DFT results

Al2Ru4TaTi (P4/mmm) / optB88-vdW / density of states within about 0.2 eV of the Fermi level: 0.623 states/eV per atom
Cd3BeSe4 (I-42m) / PET-MAD-S 1.6 (machine-learned potential) / lowest optical phonon at the zone centre (negative if imaginary): 50.94 cm⁻¹
Al3In2As3Sb2 (R3m) / HSE06 / calculated smallest direct gap: 0.281 eV
ZrTe2 (R-3m) / HSE06+D3(BJ) / density of states within about 0.2 eV of the Fermi level: 0.203 states/eV per atom / mean Fermi velocity: 5.889 10⁵ m/s
AuCuHgSiS4 (I-4) / LDA / volume: 19.6 Å³/atom
BiMg2SrSb (Cmcm) / Hartree-Fock / highest zone-centre vibration of the computed cell: 304.8 cm⁻¹
RuWNbC3 (Cm) / PET-OMAD-S (machine-learned potential) / volume: 10.3 Å³/atom
InZnY10 (I4/mmm) / r2SCAN / energy of formation: -0.14 eV/atom
ordered Hf0.2Zr0.8 (Immm), biaxial ε∥ = +2%, (010) plane / HSE06 (remark: without LO-TO splitting) / top optical phonon: 175 cm-1
Li2AgPS4 (I-42m), under +2.25% shear between [100] and [001] / M06-2X / calculated smallest direct gap: 6.242 eV
Sn2Pb3MgTe6 (C2/m), at 4 gigapascals / PBEsol / calculated smallest direct gap: 0.364 eV
Mg5ZnO6 (P-6m2) / PBEsol0 / calculated smallest direct gap: 5.223 eV